Simulation summary

(11-20) SnSiC2 surface (space group No. 156), d_slab = 8.4 Å / PET-OMAD-S (machine-learned potential) / surface formation energy: 1.72 J/m2
(11-20) Nb2CoCuSn2 surface (space group No. 156), d_slab = 4.3 Å / DFT-PBE / theoretical bandgap: 0.00 eV
In2GaAs3 (space group No. 119), neutral Ga-on-In antisite defect (Ga_In), 30-atom supercell / DFT-PBEsol / avg. 1NN radial relaxation around the defect (+ outward, − inward): -0.137 Å / largest atomic shift in the host crystal: 0.146 Å
In2AlGaN4 (space group No. 6), neutral Al-on-In antisite defect (Al_In) (site 2 of 2), pure-element reservoirs, 32-atom supercell / DFT-PBE / formation energy: -3.01 eV
Co4NiSi10 (space group No. 2) / DFT-r2SCAN / electronic density of states near the Fermi level (within about 0.4 eV): 0.272 states/eV per atom
(100) Bi2Se3 surface (space group No. 62), d_slab = 11.7 Å / DFT-PBEsol / ionization potential (IP): 5.30 eV
MgGa2GeN4 (space group No. 82), neutral missing Ge atom (v_Ge), pure-element reservoirs, 40-atom supercell / r²SCAN+D3(BJ)-ATM / formation energy: 8.55 eV
HfSnS4 (space group Imma), (110) surface, 10.4 Å film / HSE06@PBE / theoretical smallest valence-to-conduction band gap at the same k-point: 1.888 eV